Simulation summary

r²SCAN gives BiMg2O6As (Cmcm, orthorhombic) (remark: has imaginary modes) a frequency of the most unstable phonon mode of -59 cm⁻¹, a largest phonon frequency in the Brillouin zone of 972 cm⁻¹ and a frequency of the uppermost LO branch as q → 0 of 965 cm⁻¹.
r²SCAN predicts that HfGa5Y3O14 (P321, trigonal) (remark: has imaginary modes; without LO-TO splitting) has a top zone-centre optical mode of 754 cm⁻¹.